Si, C$_\text{i}$-Bi$_\text{Si}$ complex, charge state +1 by r2SCAN meta-GGA (remark: such values missed their lab check; one k-point can split like atoms by about 0.3 eV; the frozen core may make Si's shifts 10 to 20% too large) -> average change in silicon 2p binding energy from its perfect-crystal value for 2 atoms 4.8 Å from the defect center (initial-state approximation) -0.01 eV, initial-state chemical shift of the silicon 2p binding energy for one atom 6.0 Å from the centre of the defect, referenced to the perfect lattice 0.36 eV
4H-SiC (P6$_{3}$mc, #186), Si$_\text{i}$, 4H structure, charge state -2, at the silicon site coordinated by 4 carbon atoms at 1.88 to 1.89 Å by r2SCAN meta-GGA (remark: such values missed their lab check; the frozen core may make Si's shifts 10 to 20% too large) -> average change in silicon 2p binding energy from its perfect-crystal value for 2 atoms 3.3 Å from the defect center (initial-state approximation) -0.70 eV
quartz (SiO$_{2}$) (P3$_{2}$21, #154), V$_\text{O}$-Ge$_\text{Si}$ complex, charge state 0 by r2SCAN meta-GGA (remark: such values missed their lab check; the frozen core may make Si's shifts 10 to 20% too large) -> initial-state chemical shift of the silicon 2p binding energy for one atom 1.9 Å from the centre of the defect, referenced to the perfect lattice 0.44 eV, initial-state chemical shift of the silicon 2p binding energy for one atom 3.3 Å from the centre of the defect, referenced to the perfect lattice -0.20 eV, initial-state Si 2p core-level binding-energy shift relative to the perfect crystal (single atom 3.6 Å from the defect center, lower value of the 2 inequivalent sites at that distance) -0.24 eV, initial-state Si 2p core-level binding energy shift relative to the pristine crystal for an atom 3.6 Å from the defect center (higher value of 2 inequivalent site types at that distance) -0.10 eV, initial-state chemical shift of the silicon 2p binding energy for one atom 4.0 Å from the centre of the defect, referenced to the perfect lattice 0.17 eV, initial-state chemical shift of the silicon 2p binding energy for one atom 4.4 Å from the centre of the defect, referenced to the perfect lattice 0.24 eV
zinc blende Si$_{0.5}$Ge$_{0.5}$, O$_\text{i}$-V$_\text{Ge}$ complex, chemically ordered alloy, defect charge 0 by r2SCAN meta-GGA (remark: such values missed their lab check; one k-point can split like atoms by about 0.3 eV; the frozen core may make Si's shifts 10 to 20% too large) -> average change in silicon 2p binding energy from its perfect-crystal value for 2 atoms 1.9 Å from the defect center (initial-state approximation) 0.81 eV, average change in silicon 2p binding energy from its perfect-crystal value for 2 atoms 2.6 Å from the defect center (initial-state approximation) 0.26 eV, average change in silicon 2p binding energy from its perfect-crystal value for 2 atoms 4.2 Å from the defect center (initial-state approximation) -0.09 eV
β-Si$_{3}$N$_{4}$, O$_\text{N}$-O$_\text{N}$ complex, 0 charge state, on the nitrogen site with 3 silicon neighbors between 1.73 and 1.74 Å by r2SCAN meta-GGA (remark: such values missed their lab check; the frozen core may make Si's shifts 10 to 20% too large) -> initial-state chemical shift of the silicon 2p binding energy for one atom 1.8 Å from the centre of the defect, referenced to the perfect lattice 0.24 eV, initial-state chemical shift of the silicon 2p binding energy for one atom 1.9 Å from the centre of the defect, referenced to the perfect lattice -0.50 eV, initial-state chemical shift of the silicon 2p binding energy for one atom 2.4 Å from the centre of the defect, referenced to the perfect lattice 0.09 eV, initial-state chemical shift of the silicon 2p binding energy for one atom 2.7 Å from the centre of the defect, referenced to the perfect lattice 0.05 eV, initial-state chemical shift of the silicon 2p binding energy for one atom 3.5 Å from the centre of the defect, referenced to the perfect lattice 0.05 eV, initial-state chemical shift of the silicon 2p binding energy for one atom 3.8 Å from the centre of the defect, referenced to the perfect lattice -0.80 eV
Si2N2O (Cmc21), P on Si's site, charge +1 by r2SCAN meta-GGA (remark: such values missed their lab check; the frozen core may make Si's shifts 10 to 20% too large) -> average change in silicon 2p binding energy from its perfect-crystal value for 2 atoms 2.9 Å from the defect center (initial-state approximation) 0.89 eV, average change in silicon 2p binding energy from its perfect-crystal value for 4 atoms 3.0 Å from the defect center (initial-state approximation) 0.89 eV, initial-state chemical shift of the silicon 2p binding energy for one atom 3.2 Å from the centre of the defect, referenced to the perfect lattice 0.98 eV